| Crystal | Space group | System | Theory | Remark | Formation enthalpy [eV per atom] |
|---|---|---|---|---|---|
| Cu3Au-type Ag₃Au | - | - | WC | doubtful: it includes the strain energy of another functional's geometry | -0.03 |
| MoRuCoPtSi8 | P2/m | - | DFT-PBE | - | -0.25 |
| tetragonal ordered CoGa₀.₅Al₀.₅ | #123 | - | DFT (LDA) | doubtful: it includes the strain energy of another functional's geometry | -0.51 |
| Cd3CoSe2S2 | Amm2 | - | RPBE | doubtful: it includes the strain energy of another functional's geometry | -0.44 |
| orthorhombic ordered Ba₀.₅Ca₀.₅Al₄ | #65 | - | DFT-PBE | - | -0.21 |
| cubic BiRbK₂ | #225 | - | DFT-PBE | - | -0.36 |
| triclinic Ti₆ZrHfO₁₆ | #1 | - | DFT (LDA) | doubtful: it includes the strain energy of another functional's geometry | -3.46 |
| monoclinic Li₃NaC₂O₆ | #12 | - | DFT-r2SCAN | - | -1.90 |
| monoclinic ScSb₃SeTe₅ | #8 | freestanding sheet, 1L | PBE+D3(BJ) | - | -0.29 |
| rhombohedral TaTiCN | #160 | - | BLYP | doubtful: it includes the strain energy of another functional's geometry | -1.21 |
| HfSe₃ | - | freestanding sheet | DFT-r2SCAN | - | -1.15 |
| Mo2ReS6 | Cm | sheet, 1 layer | PET-OMat-S (machine-learned potential) | doubtful: it includes the strain energy of another functional's geometry | -0.72 |